First-principles data

Crystal & Symmetry & System & Theory & Remark & Result \\
\hline
hexagonal NbMoS₄ & P-6m2 & uniaxial [11-20] strain of -1.5% & PBE+D2 & - & density of states within about 0.2 eV of the Fermi energy 0.423 states/eV per atom \\
alpha′-Ag₃In & Pm-3m & - & AM05 & doubtful & density of states within about 0.2 eV of the Fermi energy 0.297 states/eV per atom \\
PbTiSe3 & R3m & - & LDA & - & density of states within about 0.2 eV of the Fermi energy 0.344 states/eV per atom \\
V₃SSe₂Te₃ & - & 2D sheet, cell parameters taken from Pt₃SSe₂Te₃ & PBEsol & doubtful & density of states within about 0.2 eV of the Fermi energy 1.030 states/eV per atom \\
HfZr3CN3 & P3m1 & +1.5% shear strain between [1-100] and [0001] & PBEsol & - & density of states within about 0.2 eV of the Fermi energy 0.264 states/eV per atom; strain energy 1.077 meV/atom; shearing stress 1.917 GPa \\
orthorhombic HfTiGe₂Si₂ & F222 & uniaxial [100] strain of -3% & PBEsol & - & density of states within about 0.2 eV of the Fermi energy 0.351 states/eV per atom; uniaxial tensile stress (negative in compression) -8.243 GPa \\
CsCl-type LaHg & - & - & r2SCAN & - & density of states within about 0.2 eV of the Fermi energy 1.362 states/eV per atom; average Fermi velocity 3.237 10⁵ m/s \\
monoclinic RuBi₂FeO₆ & C2/m & - & r2SCAN & - & density of states within about 0.2 eV of the Fermi energy 0.344 states/eV per atom; spin polarization near the Fermi level -82.96 %; maximum spin magnetic moment on a single atom 3.803 μ_B \\
hexagonal WReSe₄ & P-6m2 & - & PBE & - & density of states within about 0.2 eV of the Fermi energy 0.537 states/eV per atom; spin polarization near the Fermi level 24.91 %; maximum spin magnetic moment on a single atom 0.500 μ_B \\
tetragonal IrAl₂ & P4/mmm & uniaxial [110] strain of +1.5% & revPBE & - & density of states within about 0.2 eV of the Fermi energy 0.317 states/eV per atom; average Fermi velocity 8.557 10⁵ m/s \\
tetragonal TiWRu₂ & P4/mmm & cell parameters taken from TiNbRu₂ & LDA & - & density of states within about 0.2 eV of the Fermi energy 0.919 states/eV per atom; average Fermi velocity 3.275 10⁵ m/s \\
Ir2Pd & I4/mmm & -2% uniaxial strain along [001] & PBEsol & - & density of states within about 0.2 eV of the Fermi energy 1.280 states/eV per atom \\
orthorhombic ZrTiSi₂ & Pmn2₁ & +0.5% biaxial strain parallel to (001) & rev-vdW-DF2 & - & density of states within about 0.2 eV of the Fermi energy 0.289 states/eV per atom \\
tetragonal CuScF₂Br₂ & P4mm & - & LDA & - & density of states within about 0.2 eV of the Fermi energy 0.152 states/eV per atom \\
tetragonal Ba₂HfRuO₆ & P4/mmm & +1.6% biaxial strain parallel to (001) & LDA & not the ground state & density of states within about 0.2 eV of the Fermi energy 0.521 states/eV per atom; maximum spin magnetic moment on a single atom 0.002 μ_B \\
rhombohedral InBP₂ & R3m & -1.2% biaxial strain parallel to (0001) & PBE+D4 & - & density of states within about 0.2 eV of the Fermi energy 0.094 states/eV per atom \\
Fe3Co & Cmmm & - & LDA (VWN) & - & density of states within about 0.2 eV of the Fermi energy 1.239 states/eV per atom; average Fermi velocity 2.816 10⁵ m/s; spin polarization near the Fermi level -5.01 %; maximum spin magnetic moment on a single atom 2.221 μ_B \\
hexagonal CoCu & P6₃/mmc & - & AM05 & - & density of states within about 0.2 eV of the Fermi energy 1.011 states/eV per atom; average Fermi velocity 3.125 10⁵ m/s; spin polarization near the Fermi level -65.81 %; maximum spin magnetic moment on a single atom 1.527 μ_B \\
tetragonal Ba₂RuMnBi₄ & I-4m2 & +1.5% biaxial strain parallel to (001) & r2SCAN & doubtful & density of states within about 0.2 eV of the Fermi energy 0.969 states/eV per atom \\
orthorhombic Ni₂GeSi & Pmm2 & [100] axis strained by +2.4%, remaining dimensions unchanged & PBE & - & density of states within about 0.2 eV of the Fermi energy 0.329 states/eV per atom; average Fermi velocity 5.602 10⁵ m/s; strain energy 3.807 meV/atom; uniaxial tensile stress (negative in compression) 4.115 GPa \\
PtGeNi2Si4 & P2/m & - & LDA & - & density of states within about 0.2 eV of the Fermi energy 0.329 states/eV per atom \\
SiSeH2 & P4/mmm & - & SCAN & - & density of states within about 0.2 eV of the Fermi energy 0.289 states/eV per atom; average Fermi velocity 6.740 10⁵ m/s \\
TiOsP & P-62m & - & PBEsol & doubtful: the average over energy may be far from the value at the Fermi level itself, and can even change the other way & density of states within about 0.2 eV of the Fermi energy 0.708 states/eV per atom \\
WReTe4 & P-6m2 & - & rev-vdW-DF2 & - & density of states within about 0.2 eV of the Fermi energy 0.577 states/eV per atom; spin polarization near the Fermi level 16.65 %; maximum spin magnetic moment on a single atom 0.384 μ_B \\
tetragonal TaTiRu₃Co₃ & P4mm & (001)-plane biaxial strain: -3%, cell clamped out of plane & SCAN & - & density of states within about 0.2 eV of the Fermi energy 1.009 states/eV per atom \\
HfW2MoN4 & P-3m1 & +2.4% biaxial strain in the (11-20) plane, other dimensions held & PBEsol & - & density of states within about 0.2 eV of the Fermi energy 0.375 states/eV per atom; strain energy 31.03 meV/atom; direction-averaged in-plane stress σip (positive for tension) 19.31 GPa \\
cubic Laves phase yttrium dialuminide & - & -0.5% biaxial strain parallel to (001) & PBEsol & - & density of states within about 0.2 eV of the Fermi energy 0.598 states/eV per atom \\
rhombohedral VMoSiN & R3m & 1.5 GPa & SCAN & - & density of states within about 0.2 eV of the Fermi energy 0.564 states/eV per atom; average Fermi velocity 3.237 10⁵ m/s \\
rhombohedral In₂PSb & R3m & 1 GPa & PBE & doubtful & density of states within about 0.2 eV of the Fermi energy 0.060 states/eV per atom \\
NaTl-type lithium aluminide & - & - & RPBE & - & density of states within about 0.2 eV of the Fermi energy 0.170 states/eV per atom; average Fermi velocity 5.659 10⁵ m/s \\
trigonal TiMoSeTe₃ & P3m1 & uniaxial [11-20] strain of -1.5% & vdW-DF-cx & - & density of states within about 0.2 eV of the Fermi energy 0.337 states/eV per atom \\
monoclinic tungsten diphosphide & C2/m & 6 GPa & PBEsol+SOC & - & density of states within about 0.2 eV of the Fermi energy 0.255 states/eV per atom \\